LAK on r2SCAN geometries gives an In atom (neighbours O at 2.09, 2.14, 2.15, 2.19, 2.25 and 2.36 Å; nearest metal Ga at 2.97 Å; 5.24 Å from the defect) at an O vacancy holding one H (charge 0; as H on metal; the missing O was bonded to 1 In and 2 Zn; nearest metals Zn at 1.6 Å, Zn at 2.0 Å, In at 2.1 Å, Zn at 3.8 Å and In at 4.0 Å) in reduced-density amorphous InGaZnO4 (ρ = 5.24 g cm⁻³) (remark: not checked against measurements; a learned potential made the glass; it may ionize in a larger cell; the isotropic part lacks core polarization; this form is never the stable one in HSE06) an isotropic ¹¹⁵In hyperfine coupling of 219 MHz, a principal ¹¹⁵In hyperfine value (smallest in size) of 215 MHz, a principal ¹¹⁵In hyperfine value (middle in size) of 216 MHz and a principal ¹¹⁵In hyperfine value (largest in size) of 225 MHz.